{"formula": "monoclinic YTiTaO6", "sg": "#14", "xc": "r²SCANh", "electronic dielectric constant": 4.52, "lowest zone-centre optical mode frequency [1/cm]": 72, "wavenumber of the highest vibrational mode at the Brillouin zone center with TO–LO splitting [1/cm]": 876}